Simulation summary

ReTa (space group Pm-3m, #221) by r²SCAN → volume 16.2 Å³ per atom